DFT results

KLiY₂Se₄ in Cmcm by r2SCAN+rVV10 => mh* (∥ c) 0.51 m_0, effective hole mass parallel to a 1.8 m_0, hole eff. mass (b direction) 1.9 m_0